DFT results

[r²SCAN+rVV10] C24H16Cu2FeI4N8 in P-1: mean Bader atomic volume of copper = 14.4 Å³, mean Bader atomic volume of iron = 7.8 Å³, mean Bader atomic volume of carbon = 11.2 Å³, mean Bader atomic volume of nitrogen = 14.9 Å³, mean Bader atomic volume of hydrogen = 5.8 Å³, mean Bader atomic volume of iodine = 39.7 Å³
[r²SCAN+rVV10] Ba(SCN)Cl·H2O in Pnma: electric field gradient V_zz at Ba = 5.76 ×10²¹ V/m², asymmetry parameter of the electric field gradient at Ba = 0.81, Ba NQCC (absolute value) = 32.9 MHz, Ba NQR frequency ν_NQR (highest line) = 18.1 MHz, electric field gradient V_zz at C = -3.48 ×10²¹ V/m², asymmetry parameter of the electric field gradient at C = 0.15
[r2SCAN] Ti4FeRu5 in P4/mmm: largest on-site spin moment (sphere-integrated) = 3.43 μ_B
[r2SCAN] Sr4Ta3VO12 in Im-3m: avg. spin mag. moment per V (own + induced) = 1.99 μ_B
[r²SCAN shifted to the HSE06 gap+SOC] Rb3AgNp2O9 in P-3m1: ordinary-ray index of refraction at a wavelength of 589 nm = 2.51, index of refraction along c at a wavelength of 589 nm = 2.73
[r²SCAN+SOC] C14H8ClCuN4 in P2/c: hole-band spin splitting = 0.00 meV, spin-splitting parameter α of the valence band = 0.00 eV Å, spin splitting of the conduction band = 0.00 meV, coefficient α of the linear-in-k spin splitting in the conduction band = 0.00 eV Å
[r2SCAN] Zr3Mn2Cu in P4/mmm: unscreened Drude plasma energy = 4.54 eV, lowest principal unscreened plasma frequency = 3.59 eV, ħω of the lowest plasmon = 15.51 eV, −ε_1/ε_2 at 633 nm = 0.18, solar absorptance α_s (opaque) = 41 %, fraction of daylight transmitted by a 10-nm-thick film = 32 %
[r2SCAN] Hf2CuGa2 in C2/m: occupation n_4p per Ga atom = 2.6, occupied Ga 4p band centre relative to E_F = -2.90 eV